Calculated properties

W(001)/orthorhombic Hf0.5Zr0.5O2/W(001) stack, Hf atom (bonded to 5 O at 2.06 to 2.27 Å and 2 W at 3.37 to 3.47 Å; 2.0 Å into the orthorhombic Hf0.5Zr0.5O2 from the electrode's outer plane that the polarization points towards) in a stack by r2SCAN ΔSCF (remark: atoms' shifts narrowly missed their lab check; one small model of the interface; a final state screened by an electron from the metal, up to 1 eV under the poorly screened one; the oxide's binding energies are probably too high) => difference of the Hf 4f binding energy from that of gaseous HfF4 (the solid's counted from the Fermi level, and the gas's from the vacuum level) -9.61 eV
TiN(001)/m-HfO2(010)/TiN(001) stack with 3.7 extra O atoms per nm², Hf atom (bonded to 8 O at 2.14 to 2.28 Å; 3.1 Å into the monoclinic HfO2(010) from the electrode's outer plane) in a stack by r2SCAN ΔSCF (remark: atoms' shifts narrowly missed their lab check; one small model of the interface; a final state screened by an electron from the metal, up to 1 eV under the poorly screened one; the oxide's binding energies are probably too high) => difference of the Hf 4f binding energy from that of gaseous HfF4 (the solid's counted from the Fermi level, and the gas's from the vacuum level) -8.10 eV